Crystal & Space group & System & Method & Remark & Energy of substitution [eV] \\
\hline
ordered In$_{0.25}$Ga$_{0.75}$P$_{0.5}$Sb$_{0.5}$ & P$\bar{4}$m2 & point defect B$_{\mathrm{Ga}}$ (next to 4 Sb), 1 in 12 & SevenNet-0 (machine-learned potential) & - & 1.50 \\
Sn$_{2}$NiCu$_{2}$Ag$_{3}$ & P$\bar{4}$m2 & point defect Au$_{\mathrm{Ni}}$, 1 in 4 & PBEsol & - & -0.22 \\
In$_{4}$N$_{3}$P & P3m1 & point defect Sn$_{\mathrm{In}}$ (site 2 of 4), 1 in 16 & HSE06 & doubtful: it includes the strain energy of another functional's geometry & 0.72 \\
gamma-pentaniobium trisilicide & - & point defect In$_{\mathrm{Si}}$, 1 in 12 & r2SCAN+SOC & doubtful: it includes the strain energy of another functional's geometry & 2.20 \\
Hf4InSn & P4/mcc & Zr substituting for Hf, 1 in 16 & HSE06 & doubtful: it includes the strain energy of another functional's geometry & -0.22 \\
Au$_{4}$GeSb$_{3}$ & Pm$\bar{3}$m & point defect In$_{\mathrm{Au}}$ (next to 6 Sb), 1 in 16 & PET-OMat-S (machine-learned potential) & - & 0.25 \\
HfGeN2O & Cm & Sb substituting for N (next to 2 Ge and 1 Hf), 1 in 14 & HSE06 & - & 1.55 \\
ZrHf$_{3}$C$_{3}$N & Cm & point defect S$_{\mathrm{N}}$ (next to 3 Hf and 3 Zr), 1 in 6 & PBEsol & doubtful: it relaxed to a cell whose proportions differ from the given one's by over 8% & 1.57 \\
beta-strontium orthosilicate & P2$_{1}$/c & point defect S$_{\mathrm{O}}$ (site 3 of 4), 1 in 16 & AM05 & doubtful: it includes the strain energy of another functional's geometry & 3.57 \\
HgCr$_{2}$O$_{4}$ (mercury chromite) & Fd$\bar{3}$m & point defect In$_{\mathrm{Hg}}$, 1 in 4 & PBEsol & - & -1.54 \\
Ac$_{2}$PH$_{2}$Br & P$\bar{3}$m1 & point defect Se$_{\mathrm{Br}}$, 1 in 4 & PBEsol & - & 1.19 \\
SrBa$_{2}$O$_{3}$ & Fddd & point defect S$_{\mathrm{O}}$ (site 1 of 2), 1 in 12 & vdW-DF-cx & doubtful: it includes the strain energy of another functional's geometry & 1.92 \\
OsRb$_{2}$F$_{2}$Br$_{4}$ & C2/m & point defect Ga$_{\mathrm{Os}}$, 1 in 4 & HSE06 & doubtful: it includes the strain energy of another functional's geometry & -1.70 \\
Ti6Ir7Al16 & Fm-3m & V substituting for Ti, 1 in 6 & mBEEF & doubtful: the cell isn't fully relaxed & 0.64 \\
NbTiSi$_{2}$As$_{2}$ & P4mm & point defect Mo$_{\mathrm{Ti}}$, 1 in 4 & OFR2 & doubtful: it includes the strain energy of another functional's geometry & 0.85 \\
Zn$_{4}$AuIr$_{2}$ & Cmmm & point defect Ga$_{\mathrm{Zn}}$ (11-fold site), 1 in 16 & r2SCAN+SOC & doubtful: it includes the strain energy of another functional's geometry & -0.40 \\